First-principles data

| formula | space group | system | functional | result |
|---|---|---|---|---|
| CSi₃(112̄0) surface | P3m1 | 5.1 Å slab | MACE-MPA-0 (machine-learned potential) | surface energy γ 1.0 J m⁻² |
| PdAg2 | Immm | (001) surface, 17.3 Å film | GGA-PBEsol | density of states at the Fermi level 0.286 states/eV per atom |